Interstitial Cd in diamond cubic Si (space group Fd-3m) (charge +1, spin 1/2, about Td symmetry, nucleus: Si with 4 Si at 2.36 Å, 7.08 Å from the atom with the most spin, mean of 4 alike) was studied in HSE (remark: this charge is never the stable one; probably depends on the cell's size), where its atomic spin population (Voronoi partitioning) equals 0.001 electrons.